Computed values

amorphous SiO₂ with 4.1 OH per 100 Å² of surface, HfCl4 adsorbed on a full inhibitor layer of butanoic acid (bound by nPrCOOH + OH* → C4H7O2* + H2O; 3.4 per nm²), less one molecule per cell,, 1.45 nm² supercell
functional: transition-state theory on rev-vdW-DF2//r2SCAN+rVV10
remark: not checked against measurements; one patch of a glass that a learned potential made; the slab has a lower form; with estimated vibrations
Arrhenius parameter E_a of molecular desorption at 250 °C: 1.58 eV
lg(k_des/s⁻¹), molecular desorption, T = 150 °C: -0.9
lg(k_des/s⁻¹), molecular desorption, T = 250 °C: 2.7
lg(k_des/s⁻¹), molecular desorption, T = 350 °C: 5.2

amorphous Si₃N₄ with surface densities of 4.3 NH₂ and 4.3 NH per nm², bis(ethylcyclopentadienyl)ruthenium adsorbed on a full inhibitor layer of trichloro(propyl)silane (bound by Si(nPr)Cl3 + H* → SiC3H7Cl2* + HCl; 2.6 per nm²), less one molecule per cell,, 1.16 nm² supercell
functional: transition-state theory on rev-vdW-DF2//r2SCAN+rVV10
remark: not checked against measurements; one patch of a glass that a learned potential made; the slab has a lower form; with estimated vibrations
Arrhenius parameter E_a of molecular desorption at 250 °C: 0.56 eV
lg(k_des/s⁻¹), molecular desorption, T = 150 °C: 11.5
lg(k_des/s⁻¹), molecular desorption, T = 250 °C: 12.8

bare Ru(0001), (cyclopentadienyl)tris(dimethylamido)hafnium adsorbed on a full inhibitor layer of bis(dimethylamino)dimethylsilane (bound by SiMe2(NMe2)2 → SiC6H17N2* + ½ H2; 1.9 per nm²), less one molecule per cell,, 1.57 nm² cell
functional: transition-state theory on rev-vdW-DF2//r2SCAN+rVV10
remark: not checked against measurements; with estimated vibrations
Arrhenius parameter E_a of molecular desorption at 250 °C: 1.58 eV
lg(k_des/s⁻¹), molecular desorption, T = 150 °C: 5.0
lg(k_des/s⁻¹), molecular desorption, T = 250 °C: 8.6
lg(k_des/s⁻¹), molecular desorption, T = 350 °C: 11.0